First-principles data

Sr₃NbSb₃O (space group Pnma) by the Wannier-Mott model (on r²SCAN's masses and permittivity) → binding energy of the exciton by the Wannier-Mott model 0.062 eV, radius of the exciton by the Wannier-Mott model 13.7 Å
Sn2SiO4 (space group Cmcm) by the Wannier-Mott model (on r²SCAN's masses and permittivity) → binding energy of the exciton by the Wannier-Mott model 0.296 eV, radius of the exciton by the Wannier-Mott model 5.5 Å
Li2BaCdP2 (space group P3m1) by the Wannier-Mott model (on r²SCAN's masses and permittivity) → binding energy of the exciton by the Wannier-Mott model 0.017 eV, radius of the exciton by the Wannier-Mott model 47.7 Å
NaZn₄SbTe₃ (space group P6₃mc) by the Wannier-Mott model (on r²SCAN's masses and permittivity) → binding energy of the exciton by the Wannier-Mott model 0.013 eV, radius of the exciton by the Wannier-Mott model 65.3 Å